Computed values

With PBEsol, we obtain for the (10-10) surface of HfZr2CN2 in P-3m1 (11.2 Å film) a DOS near E_F (about ±0.2 eV) of 0.307 states/eV per atom.
With LDA, we obtain for PbCdSSe(11-20) in R3m, No. 160 (8.0 Å thick film) an ionization potential of 5.07 eV.
Calculations on a two-dimensional crystal of 1T-PtSe2 in P-3m1, No. 164 (layer count 1) with LDA yield an ionization potential of 5.90 eV.
With LDA, we obtain for NbW3(010) in Cmmm, No. 65 (9.0 Å thick film) (remark: doubtful: it includes the strain energy of another functional's geometry) a surface formation energy of 3.41 J m⁻².
Calculations on a two-dimensional crystal of 3R-MoS2 (N = 2 layers) with LAK yield a direction-averaged hole mass m_h (harmonic mean) of 1.024 m₀.
Calculations on BaSrSnTiO6 in Pmmm, No. 47 with PBEsol yield a bulk modulus B_0 of 167 GPa.
Calculations on an In atom occupying an Al lattice site (site 4 of 5) in WMoAl10 in P312, No. 149 (substituted fraction x = 1/40) with PBE yield a DOS near E_F (about ±0.4 eV) of 0.200 states/eV per atom.
With PBE, we obtain for the (11-20) surface of GeSi3 in R3m (5.8 Å film, hydrogen-capped) an ionization potential of 4.81 eV.